Calculated properties

At the hybrid DFT (HSE06) level, P on N's site beside a vacancy of N in free-standing monolayer h-BN (remark: the conduction band edge is a weakly bound state; such values missed their lab check) shows a donor level (+/0) below E_c of 3.94 eV and an acceptor level (0/−) below E_c of 1.71 eV.
At the DFT (r2SCAN) level, fluorine incorporated in place of oxygen in an amorphous Ga-Zn-O network (Ga-to-Zn ratio of 1 to 2) (average over sites) (remark: a learned potential made the glass; not checked against measurements; some of its traps are shallow in r2SCAN, and may ionise in a larger cell) shows a transition level (+/−) below E_c of -0.59 eV.
At the DFT (r2SCAN) level, O-vacancy defect in an a-In-Sb-O film composition of In:Sb = 5:1 (atomic) (average over sites) (remark: a learned potential made the glass; not checked against measurements; the RPA puts such levels lower in energy; some of its traps are shallow in r2SCAN, and may ionise in a larger cell; leaves out sites that trap nothing; at some sites another trap is over 1 eV lower) shows a transition level (2+/0) below E_c of -0.55 eV, a (+2/0) charge transition level below the conduction band minimum, after any downhill hop in each charge state of -0.77 eV and a thermodynamic +2/0 transition level measured down from the CBM, both charges on a single site of -0.40 eV.
At the HISS level, O at an interstitial site in low-density amorphous InGaZnO4, ρ = 5.24 g cm⁻³ (at a site where it rests at charge 0 as a peroxide ion, with O bonded to Ga at 1.93 Å, Zn at 2.25 Å, In at 2.48 Å, and O bonded to Zn at 2.11 Å, In at 2.15 Å, Zn at 2.38 Å) (remark: a learned potential made the glass; not checked against measurements, and a related check on crystals missed; a single hole may be bound too weakly; one site in one model; includes a lasting rearrangement of the glass; a lower form of another sort isn't counted) shows a double acceptor level (−/2−) below E_c of 2.23 eV and a double acceptor level (−/2−) above E_v of 1.31 eV.
According to hybrid DFT (HSE06), H at an interstitial site in amorphous In-Al-Zn oxide (In:Al:Zn = 3:1:2 at. ratio) (number of atoms: 154, sample index: 5) (remark: a learned potential made the glass; not checked against measurements; the RPA puts such levels lower in energy) has a level depth E_C − ε(+1/-1) with each charge at its own most stable site (charge -1 limited to the hydride form) of -0.94 eV and a defect level +1/-1 below E_C (positive = below the CBM), with each charge state at its minimum-energy site of -0.62 eV.
At the DFT (r2SCAN) level, oxygen vacancy (V_O) in amorphous indium gallium zinc oxide with In:Ga:Zn = 1:3:2 (average over sites) (remark: a learned potential made the glass; not checked against measurements; the RPA puts such levels lower in energy) shows a transition level (2+/0) below E_c of 0.01 eV and a (+2/0) charge transition level below the conduction band minimum, after any downhill hop in each charge state of -0.11 eV.
At the HSE06 (relaxed in HSE06) level, O at an interstitial site in amorphous In-Ga-Zn oxide (In:Ga:Zn = 2:1:2 at. ratio) (at a site where it rests at charge 0 as a peroxide ion, with O bonded to Ga at 1.93 Å, In at 2.32 Å, In at 2.50 Å, and O bonded to Ga at 1.99 Å, Zn at 2.05 Å) (remark: a learned potential made the glass; not checked against measurements, and a related check on crystals missed; the RPA puts such levels lower in energy; one site in one model; includes a lasting rearrangement of the glass) shows a transition level (0/2−) below E_c of 0.81 eV.
At the HISS level, H at an interstitial site in amorphous In-Sn oxide (In:Sn = 9:1 at. ratio) (number of atoms: 153, sample index: 6) (remark: a learned potential made the glass; not checked against measurements) shows a level depth E_C − ε(+1/-1) with each charge at its own most stable site (charge -1 limited to the hydride form) of -1.22 eV and a defect level +1/-1 below E_C (positive = below the CBM), with each charge state at its minimum-energy site of -0.78 eV.
At the hybrid DFT (HSE06) level, H at an interstitial site in amorphous In-Ge oxide (In:Ge = 5:1 at. ratio) (number of atoms: 155, sample index: 2) (remark: a learned potential made the glass; not checked against measurements; the RPA puts such levels lower in energy; corrected for the glass's own relaxation) shows a level depth E_C − ε(+1/-1) with each charge at its own most stable site (charge -1 limited to the hydride form) of -1.52 eV and a defect level +1/-1 below E_C (positive = below the CBM), with each charge state at its minimum-energy site of -0.96 eV.
At the HISS level, O at an interstitial site in amorphous In-Ga-Zn oxide (In:Ga:Zn = 4:1:1 at. ratio) (at a site where it rests at charge 0 as a peroxide ion, with O bonded to Zn at 2.08 Å, In at 2.16 Å, and O bonded to In at 2.18 Å, In at 2.31 Å, Zn at 2.36 Å) (remark: a learned potential made the glass; not checked against measurements, and a related check on crystals missed; a single hole may be bound too weakly; one site in one model) shows a double acceptor level (−/2−) below E_c of 1.53 eV and a double acceptor level (−/2−) above E_v of 1.57 eV.